First-principles data

the third intermediate in the aqueous cleavage of the Ge-N bond of GeF3-NHGe(OH)3 (a cluster model of the oxidised surface of a nitride of Ge) by HF, 3 further explicit waters, etchant at 1 mol/L, associative path; at this point: adduct by ωB97M-V/SMD//B3LYP-D4 -> WBI of the Ge–N bond to the leaving group 0.48, partial charge on the central Ge from IAO population analysis 1.86 e, partial charge on the leaving nitrogen from intrinsic atomic orbital analysis -0.89 e, Wiberg bond order (WBO) of the new germanium–oxygen bond 0.77
fourth transition state in the aqueous cleavage of the Ge-N bond of GeF3-NHGe(OH)3 (a cluster model of the oxidised surface of a nitride of Ge) by H2O2 (keeping its O-O bond), 3 further explicit waters, etchant at 1 mol/L, associative path; at this point: Ge-O forms and H transfer by ωB97M-V/SMD//B3LYP-D4 -> WBI of the Ge–N bond to the leaving group 0.57, partial charge on the central Ge from IAO population analysis 1.84 e, partial charge on the leaving nitrogen from intrinsic atomic orbital analysis -0.87 e, Wiberg index for the partially formed Ge-O bond 0.04